Calculated properties

Zn2SnO4 (P4122) with 12.5% W substitution for Zn (3.1×10²¹ cm⁻³), periodic neutral impurity centers of point group 2, first coordination shell of 6 O, pristine r2SCAN lattice vectors, non-SOC calculation / r2SCAN (remark: not checked against measurements) / Fermi level relative to the conduction band minimum in the rigid-band model of the undoped host with the same number of electrons: 1.912 eV / N(E_F) of the undoped host with rigid bands filled to the same electron concentration: 3.6e+21 per eV per cm³
P-4m2 phase of Si3Ge with antimony substituted for 0.521% of its silicon atoms (1.9×10²⁰ dopants per cm³), chemically ordered alloy, neutral supercell dopants, site coordinated by 2 Si + 2 Ge, host r2SCAN lattice constants, mm2 site symmetry, SOC neglected / LAK on r²SCAN geometries (remark: not checked against measurements; another form is close in energy, and other methods may prefer it; the sampled k-points may miss some valleys) / Fermi energy measured from the bottom of the conduction band: 0.200 eV
InGaZnO4:Sn (R3m) at a doping concentration of 4.9×10²⁰ cm⁻³ (4% of Zn replaced), Ga/Zn layer-ordered crystal, periodic neutral dopants, pristine r2SCAN cell, no SOC / r2SCAN (remark: not checked against measurements) / Fermi energy measured from the bottom of the conduction band: 1.081 eV
ZnTe:I (F-43m, N_I = 5.6×10²⁰ cm⁻³, 3.12% of Te sites), periodically arranged neutral impurities, cell dimensions from r2SCAN+rVV10 for the undoped crystal, no spin-orbit interaction / HSE06 on r²SCAN geometries (remark: not checked against measurements; the sampled k-points may miss some valleys) / Fermi energy measured from the bottom of the conduction band: 0.622 eV